- AlCr<sub>2</sub>VO<sub>6</sub> (R3, no. 146): DFT (PBE) (remark: not the ground state) formation energy -2.24 eV per atom
- Sr3MgO4 (P4/mmm): DFT (PBE) (remark: doubtful: it includes the strain energy of another functional's geometry) formation energy -2.52 eV per atom
- Cs<sub>6</sub>O<sub>2</sub>ICl (P-6m2, no. 187): SevenNet-l3i5 (machine-learned potential) formation energy -1.33 eV per atom
- Zn<sub>3</sub>B<sub>2</sub>Ge<sub>3</sub>C<sub>2</sub> (P-6m2, no. 187): PET-OMat-S (machine-learned potential) formation energy 0.68 eV per atom
- SnTiCd<sub>2</sub>O<sub>6</sub> (R3, no. 146): MACE-MPA-0 (machine-learned potential) formation energy -1.98 eV per atom
- Li<sub>2</sub>H<sub>2</sub>PCl (Pm, no. 6): MACE-MPA-0 (machine-learned potential) (remark: doubtful: it includes the strain energy of another functional's geometry) formation energy -0.65 eV per atom
- ordered Si<sub>1.5</sub>Ge<sub>0.5</sub>C (P3m1, no. 156): DFT (r2SCAN) (remark: doubtful: it includes the strain energy of another functional's geometry) formation energy 0.20 eV per atom
- TiPtTe4 (P2/m): PBE+D3(BJ) formation energy -0.43 eV per atom